Simulation summary

We ran PBE0-D3(BJ)/SMD//B3LYP-D4 on aqueous-phase acid hydrolysis by H$_{3}$O⁺ of the Si–O linkage in zirconium silicate modeled as the cluster SiF$_{3}$-OZr(OH)$_{3}$ (3 further explicit waters, etchant at 1 mol/L, associative path) (remark: this method missed its lab check; the change with temperature is unreliable; the metal has fewer neighbors than in many solids, so may react far more easily than its film; the metal may hold too few waters; forms with a further bridge, which can be much lower, were left out) and found that its log10 of the per-bond transition state theory rate in s⁻¹ at 80 °C in 1 M etchant is 4.0 and its log10 of the per-bond transition state theory rate in s⁻¹ at 160 °C in 1 M etchant is 5.1.
We ran PBE0-D3(BJ)/SMD//B3LYP-D4 on the aqueous cleavage of the Ti-O bond of Ti(OH)2F-OTi(OH)3 (a cluster model of TiO2) by OH⁻ (3 further explicit waters, etchant at 1 mol/L, hydrolysis) (remark: this method missed its lab check; the change with temperature is unreliable; the metal has fewer neighbors than in many solids, so may react far more easily than its film; the metal may hold too few waters; ωB97M-V's barriers on metals are below measured ones; forms with a further bridge, which can be much lower, were left out) and found that its log10 of the per-bond transition state theory rate in s⁻¹ at 80 °C in 1 M etchant is 8.8.